Calculated properties

Crystal  Space group  System  Method  Remark  log10 of the vacancy concentration per host atom required to trap 50% of the C at 100 °C  log10 of the vacancy concentration per host atom required to trap 50% of the C at 400 °C  log10 of the vacancy concentration per host atom required to trap 50% of the C at 800 °C
MoN  Pnma  C trapped at a vacancy of Mo  r²SCAN  not checked against measurements  -9.9  -5.4  -3.2
trigonal NV2  P-31m  C trapped at a vacancy of N, lowest-energy N site  r²SCAN  not checked against measurements; the lowest interstitial has a host atom off its site, which may take a high barrier to reach; in the undisturbed crystal it would dissolve less, bind to vacancies more strongly and perhaps move faster  -30.3  -16.7  -10.4